Calculated properties

orthorhombic Te₆O₁₁Br₂ [Cmcm, orthorhombic], +4.5% shear strain between [001] and [010] by r²SCAN -> mean distance to the nearest neighbour 2.028 Å, shortest distance from O to its first shell of neighbours 1.898 Å, longest distance from O to its first shell of neighbours 2.059 Å
BaSrZr2O6 [P4/mmm], P4/mmm order with 33% unlike pairs by r2SCAN+rVV10 (remark: doubtful: it includes the strain energy of another functional's geometry) -> energy relative to the Imm2 order 10.11 meV/atom
SnSSe, free-standing 2D crystal by PET-OMat-S (machine-learned potential) -> lowest optical phonon at the zone centre (negative if imaginary) 128.9 cm⁻¹
rhombohedral Co₂NiAg [R3m, rhombohedral] by GGA-PBEsol -> volume 12.1 Å³ per atom
rhombohedral HfNbO₄ [R3̄m, rhombohedral] by SevenNet-0 (machine-learned potential) -> formation energy -2.89 eV per atom
tetragonal Ti₂MnFe [P4/mmm, tetragonal], +1.5% biaxial strain in the (001) plane by r²SCAN (remark: doubtful) -> net magnetic moment 0.26 μB per atom
tetragonal AsGa₂AlN₄ [P4̄m2, tetragonal], at 9 GPa by GGA-PBEsol -> calculated band gap 0.00 eV
delafossite CuInO2 [R-3m] by r²SCAN -> lowest optical phonon at the zone centre (negative if imaginary) 127.5 cm⁻¹
tetragonal CdCoF₄ [I4₁/a, tetragonal] by PBE+U -> net magnetic moment 0.00 μB per atom
WMoN2 [Pnnm], +0.8% biaxial strain in the (001) plane by GGA-PBE (remark: doubtful) -> energy relative to the unstrained cell 2.739 meV/atom
monoclinic ordered Mg₀.₃₇₅Zn₀.₆₂₅O [Pm, monoclinic], -1% uniaxial strain along [001] by LDA -> hole mass (harmonic mean over directions) 0.735 m_e, energy relative to the unstrained cell 0.448 meV/atom, uniaxial stress, positive in tension -1.140 GPa
trigonal Pd₂In₃ [P3̄m1, trigonal] by GGA-PBEsol (remark: doubtful: the average over energy may be far from the value at the Fermi level itself, and can even change the other way) -> density of states within about 0.2 eV of the Fermi level 0.287 states/eV per atom
trigonal ordered Mg₀.₅Zn₀.₅S₀.₅Se₀.₅ [P3m1, trigonal] by GLLB-SC -> hole mass (harmonic mean over directions) 0.461 m_e
monoclinic Sc₄InB₂N₇ [Cm, monoclinic], +1% biaxial strain in the (001) plane, other dimensions held by SevenNet-0 (machine-learned potential) -> energy relative to the unstrained cell 2.252 meV/atom, mean in-plane stress, positive in tension 2.944 GPa
tetragonal ordered Hf₁.₅Zr₀.₅CN [I4/mmm, tetragonal], -1.5% biaxial strain in the (001) plane by r²SCAN -> strain normal to the (001) plane 0.631 %
rhombohedral NiAgCu₄Al₂ [R3m, rhombohedral] by GGA-PBEsol -> lattice constant a 4.133 Å, lattice constant c 20.34 Å, density 7.862 g/cm³, mean distance to the nearest neighbour 2.479 Å, shortest distance from Ni to its first shell of neighbours 2.461 Å, longest distance from Ni to its first shell of neighbours 2.930 Å